| crystal | symmetry | functional | result |
|---|---|---|---|
| WReNi2 | Pmmn | r2SCAN | ρ 15.85 g/cm3; cohesive energy (E_coh) 6.21 eV per atom; N(EF) 0.81 per eV per atom |
| KCu3Te2 | C2/m | r2SCAN | ρ 5.74 g/cm3; decomposition energy (negative if stable) 22 meV per atom; cohesive energy (E_coh) 3.24 eV per atom |